InGaZnO₄ (indium gallium zinc oxide) [No. 10], complex formed by substitutional F on the O site and substitutional N on the O site, ordered Ga and Zn rows, Q = 0, sites and coordination: O (2 × Ga at 1.88–2.15 Å + 2 × Zn at 1.97 Å) and O (2 × Ga at 1.89–1.90 Å + 2 × Zn at 1.99–2.34 Å) by DFT-r2SCAN (remark: such values missed their lab check) => initial-state O 1s binding-energy shift from the perfect crystal (one atom 2.5 Å from the defect's centre) 0.33 eV, initial-state O 1s binding-energy shift from the perfect crystal (one atom 2.7 Å from the defect's centre) 0.26 eV, initial-state O 1s binding-energy shift from the perfect crystal (one atom 2.8 Å from the defect's centre) -0.51 eV, initial-state O 1s binding-energy shift from the perfect crystal (one atom 3.0 Å from the defect's centre) -0.38 eV, initial-state O 1s binding-energy shift from the perfect crystal (one atom 3.2 Å from the defect's centre) 0.01 eV, initial-state O 1s binding-energy shift from the perfect crystal (one atom 3.8 Å from the defect's centre) 0.06 eV
cubic yttrium sesquioxide, substitutional Ge on the Y site, Y site (6 × O, 2.25–2.33 Å), q = +1 by DFT-r2SCAN (remark: such values missed their lab check) => initial-state O 1s binding-energy shift from the perfect crystal (mean over 4 atoms 1.8 Å from the defect's centre) 1.25 eV, initial-state O 1s binding-energy shift from the perfect crystal (mean over 2 atoms 2.8 Å from the defect's centre) -0.20 eV
monoclinic zirconium(IV) oxide [No. 14], complex formed by substitutional F on the O site and interstitial F, O site (3 × Zr, 2.05–2.16 Å), q = 0 by DFT-r2SCAN (remark: such values missed their lab check) => initial-state O 1s binding-energy shift from the perfect crystal (one atom 2.5 Å from the defect's centre) 0.19 eV, initial-state O 1s binding-energy shift from the perfect crystal (one atom 2.8 Å from the defect's centre, the 3rd highest in value of 3 sorts there) -0.15 eV, initial-state O 1s binding-energy shift from the perfect crystal (one atom 2.8 Å from the defect's centre, the 2nd highest in value of 3 sorts there) 0.01 eV, initial-state O 1s binding-energy shift from the perfect crystal (one atom 2.8 Å from the defect's centre, the highest in value of 3 sorts there) 0.18 eV, initial-state O 1s binding-energy shift from the perfect crystal (one atom 2.9 Å from the defect's centre) -0.05 eV, initial-state O 1s binding-energy shift from the perfect crystal (one atom 3.1 Å from the defect's centre) -0.11 eV
alpha-aluminum(III) oxide [No. 167], substitutional N on the O site, net charge +3 e by DFT-r2SCAN (remark: such values missed their lab check) => initial-state O 1s binding-energy shift from the perfect crystal (one atom 2.8 Å from the defect's centre) 1.59 eV, initial-state O 1s binding-energy shift from the perfect crystal (one atom 2.9 Å from the defect's centre, the lower in value of 2 sorts there) 1.18 eV, initial-state O 1s binding-energy shift from the perfect crystal (one atom 2.9 Å from the defect's centre, the higher in value of 2 sorts there) 1.27 eV, initial-state O 1s binding-energy shift from the perfect crystal (one atom 3.2 Å from the defect's centre) 1.16 eV
wurtzite ZnO [P63mc], Pb on Zn's site, charge +2 by DFT-r2SCAN (remark: such values missed their lab check) => initial-state O 1s binding-energy shift from the perfect crystal (one atom 2.1 Å from the defect's centre, the lower in value of 2 sorts there) 1.87 eV, initial-state O 1s binding-energy shift from the perfect crystal (mean over 3 atoms 2.1 Å from the defect's centre, the higher in value of 2 sorts there) 1.93 eV, initial-state O 1s binding-energy shift from the perfect crystal (one atom 3.0 Å from the defect's centre) 1.11 eV
α-quartz silicon(IV) oxide, complex formed by substitutional F on the O site and substitutional P on the Si site, net charge -2 e by DFT-r2SCAN (remark: such values missed their lab check) => initial-state O 1s binding-energy shift from the perfect crystal (one atom 3.7 Å from the defect's centre, the higher in value of 2 sorts there) -1.23 eV, initial-state O 1s binding-energy shift from the perfect crystal (one atom 3.8 Å from the defect's centre) -1.99 eV, initial-state O 1s binding-energy shift from the perfect crystal (one atom 4.0 Å from the defect's centre) -2.27 eV, initial-state O 1s binding-energy shift from the perfect crystal (one atom 4.5 Å from the defect's centre) -2.46 eV, initial-state O 1s binding-energy shift from the perfect crystal (one atom 4.7 Å from the defect's centre) -1.91 eV, initial-state O 1s binding-energy shift from the perfect crystal (one atom 5.7 Å from the defect's centre) -2.32 eV
HfZrO4 [Pc], Si on Hf's site next to a vacancy of O, polar orthorhombic phase, Hf and Zr in alternate (001) planes, charge +2, on the O site with 2 Hf at 2.04 to 2.14 Å and 1 Zr at 2.17 Å by DFT-r2SCAN (remark: such values missed their lab check) => initial-state O 1s binding-energy shift from the perfect crystal (one atom 3.1 Å from the defect's centre) 0.48 eV, initial-state O 1s binding-energy shift from the perfect crystal (one atom 3.3 Å from the defect's centre, the lower in value of 2 sorts there) -0.25 eV, initial-state O 1s binding-energy shift from the perfect crystal (one atom 3.3 Å from the defect's centre, the higher in value of 2 sorts there) 0.26 eV, initial-state O 1s binding-energy shift from the perfect crystal (one atom 3.4 Å from the defect's centre, the lower in value of 2 sorts there) 0.33 eV, initial-state O 1s binding-energy shift from the perfect crystal (one atom 3.4 Å from the defect's centre, the higher in value of 2 sorts there) 0.73 eV, initial-state O 1s binding-energy shift from the perfect crystal (one atom 3.7 Å from the defect's centre) 0.32 eV
beta-gallium sesquioxide, complex formed by the O self-interstitial and the O self-interstitial, net charge -2 e by DFT-r2SCAN (remark: such values missed their lab check) => initial-state O 1s binding-energy shift from the perfect crystal (mean over 2 atoms 4.7 Å from the defect's centre) -0.98 eV
m-hafnium(IV) oxide, substitutional C on the O site, O site (3 × Hf, 2.04–2.14 Å), q = +4 by DFT-r2SCAN (remark: such values missed their lab check) => initial-state O 1s binding-energy shift from the perfect crystal (one atom 4.5 Å from the defect's centre) 1.05 eV
argutite (germanium(IV) oxide), substitutional Mo on the Ge site, net charge +2 e by DFT-r2SCAN (remark: such values missed their lab check) => initial-state O 1s binding-energy shift from the perfect crystal (mean over 4 atoms 3.4 Å from the defect's centre, the higher in value of 2 sorts there) 0.68 eV
rhombohedral lanthanum aluminium oxide, substitutional N on the O site, net charge +3 e by DFT-r2SCAN (remark: such values missed their lab check) => initial-state O 1s binding-energy shift from the perfect crystal (one atom 3.0 Å from the defect's centre) 0.61 eV, initial-state O 1s binding-energy shift from the perfect crystal (one atom 3.2 Å from the defect's centre, the lower in value of 2 sorts there) 0.26 eV, initial-state O 1s binding-energy shift from the perfect crystal (one atom 3.2 Å from the defect's centre, the higher in value of 2 sorts there) 0.57 eV, initial-state O 1s binding-energy shift from the perfect crystal (one atom 3.4 Å from the defect's centre) 0.76 eV, initial-state O 1s binding-energy shift from the perfect crystal (one atom 4.4 Å from the defect's centre) 0.57 eV
zircon (ZrSiO₄), oxygen–silicon divacancy, net charge -2 e by DFT-r2SCAN (remark: such values missed their lab check) => initial-state O 1s binding-energy shift from the perfect crystal (one atom 2.0 Å from the defect's centre) -1.64 eV, initial-state O 1s binding-energy shift from the perfect crystal (mean over 2 atoms 2.2 Å from the defect's centre) -2.16 eV, initial-state O 1s binding-energy shift from the perfect crystal (mean over 2 atoms 3.0 Å from the defect's centre) -0.47 eV, initial-state O 1s binding-energy shift from the perfect crystal (mean over 3 atoms 3.1 Å from the defect's centre) -0.14 eV, initial-state Si 2p binding-energy shift from the perfect crystal (one atom 3.4 Å from the defect's centre) -0.36 eV, initial-state O 1s binding-energy shift from the perfect crystal (one atom 3.5 Å from the defect's centre) -0.60 eV
bixbyite diindium trioxide, complex formed by substitutional N on the O site and substitutional Zr on the In site, In site (6 × O, 2.13–2.23 Å), q = 0 by DFT-r2SCAN (remark: such values missed their lab check) => initial-state O 1s binding-energy shift from the perfect crystal (one atom 3.6 Å from the defect's centre, the lower in value of 2 sorts there) -0.23 eV, initial-state O 1s binding-energy shift from the perfect crystal (one atom 3.6 Å from the defect's centre, the higher in value of 2 sorts there) -0.02 eV, initial-state O 1s binding-energy shift from the perfect crystal (one atom 4.4 Å from the defect's centre) -0.11 eV